Within r2SCAN meta-GGA, the (11-20) surface of Ti3Cu4Al2 [P-3m1] (4.2 Å film) is found to have an average distance from each atom to its closest neighbor of 2.510 angstrom, a distance between the top and bottom atomic planes of the slab of 2.169 angstrom and a shortest nearest-neighbor distance of 2.496 angstrom.
Bi substituting for Te (5-fold site) in FeCr2Te4 [C2/m] (1 in 16) was studied in DFT (PBEsol) (remark: doubtful), where its unit cell dimension a equals 12.95 angstrom, its unit-cell edge length b equals 3.936 angstrom, its unit cell dimension c equals 6.690 angstrom, its ⟨dNN⟩ (dopant site, 5-fold coordination) equals 2.783 angstrom and its relative change in volume per atom equals 0.727 %.
Nb2CSi [P63/mmc] was studied in r2SCAN meta-GGA, where its unit cell dimension a equals 3.229 angstrom and its unit cell dimension c equals 12.33 angstrom.
HfIr3 [Pm-3m] was studied in r2SCAN meta-GGA (remark: doubtful), where its DOS near EF (about ±0.4 eV) equals 0.676 states/eV per atom.
A neutral vacancy on the strontium sublattice (next to 4 F and 5 O) in tetragonal FeSr2O3F [I4mm] (28-atom cell) was studied in PBEsol+DMFT, where its max. long-lived d moment (PM state) equals 4.601 μ_B and its maximum instantaneous local moment of a d shell equals 4.642 μ_B.
Within MACE-MPA-0 (machine-learned potential), tetragonal AuRh2Y2 [P4/mbm] is found to have a B0 of 106 GPa.
Within PBEsol+DMFT, Zr3Co8In [P3m1] is found to have a max. long-lived d moment (PM state) of 0.340 μ_B and a maximum instantaneous local moment of a d shell of 1.489 μ_B.
Within PET-MAD-S 1.6 (machine-learned potential), cubic InCdLaMg [F-43m] is found to have a cell volume per atom of 25.5 Å3/atom.